First-principles data

1. Sc3Mo4 (I4/mmm), (100) surface, 4.8 Å film: DFT-HSE06 (remark: doubtful: it includes the strain energy of another functional's geometry) surface energy 2.22 J/m^2
2. tetragonal CaRuNiSi$_{2}$ (#119), (100) facet, thickness t = 4.0 Å: DFT-r2SCAN surface energy 1.79 J/m^2
3. hexagonal Y$_{3}$PdIn$_{2}$Al$_{3}$ (#189), (10$\bar{1}$0) facet, thickness t = 12.3 Å: DFT-r2SCAN surface energy 1.22 J/m^2
4. orthorhombic Au$_{7}$Zn$_{2}$Ga$_{2}$ (#44), (010) facet, thickness t = 18.5 Å: DFT-PBEsol surface energy 0.75 J/m^2